Simulation summary

Crystal  Space group  Theory  Colour CIELAB (L*)  Colour CIELAB (a*)  Colour CIELAB (b*)  Colour CIELAB (C*)
Ta2PdPt  Cmmm  r2SCAN  82  -1  8  8
Ca4PdPt3  P4/mmm  r2SCAN  87  1  10  10
ordered La3In0.5Ga0.5  P4/mmm, #123  r2SCAN  86  -1  3  3
La2Ni4CuAs3  P-4m2, #115  r2SCAN  73  2  1  3
MoNiP  P-62m, #189  r2SCAN  76  0.00  1  1
Zr2Pd9Ge  P4/mmm, #123  r2SCAN  82  -3  -1  4
Y5AgAl2  I4/mcm, #140  r2SCAN  79  5  14  15
Mg3Pd20Si6  Fm-3m  r2SCAN  79  5  6  8
BaPdSi2  Cmcm, #63  r2SCAN  70  3  7  8
Sc4MgPdAl2  R-3m, #166  r2SCAN  78  1  4  4
RbAmO2  P6_3/mmc, #194  r2SCAN  46  -2  2  3
BaYAu2  P4/mmm, #123  r2SCAN  66  9  -7  12
CaPt5Si3  Cmcm  r2SCAN  75  1  4  4
Hf5Co4  C2/m, #12  r2SCAN  81  -1  3  3
Hf4GaAsN2  P-6m2, #187  r2SCAN  77  3  -4  5
O-phase Ti2NbAl  -  r2SCAN  79  0.00  1  1